{"compound": "BaAl4", "space_group": "No. 139", "method": "PBEsol", "volume [Å³/atom]": 23}
{"compound": "β-NaFeO2-type magnesium silicon nitride", "system": "(100) biaxial strain, ε = -2%", "method": "PBEsol", "volume [Å³/atom]": 10}